When Os on Ga's site in beta-Ga2O3 (C2/m) (charge +2, spin 3/2, on the Ga site with 6 O at a mean 2.00 Å, about Cs symmetry, nucleus: Ga with 6 O at 1.90 to 2.19 Å, 3.17 Å from the atom with the most spin, mean of 2 alike) is calculated with PBEsol on HSE06 geometries (remark: the isotropic part lacks core polarization), the gallium-69 contact hyperfine constant is 32.7 MHz and the b(⁶⁹Ga) (axial hf term, A∥ = a + 2b) is 1.40 MHz.
When the (Mn_Ga–V_N) defect complex in hexagonal gallium nitride (charge +3, spin 2, about Cs symmetry, nucleus: Ga with 4 N at 1.93 to 1.99 Å, 3.12 Å from the atom with the most spin, mean of 2 alike) is calculated with r2SCAN on HSE06 geometries (remark: the isotropic part lacks core polarization; in a test radical the isotropic part was over 25% off the all-electron value), the gallium-69 contact hyperfine constant is 18.3 MHz and the b(⁶⁹Ga) (axial hf term, A∥ = a + 2b) is 1.28 MHz.